Calculated properties

[DFT-r2SCAN] interstitial C at the Σ3 (111)[1-10] symmetric tilt grain boundary in CsCl-type RhAl, most stable interstitial site, one solute atom per 0.61 nm² (remark: not checked against measurements): interstitial segregation energy with respect to bulk RhAl (negative if segregation is exothermic) = -2.16 eV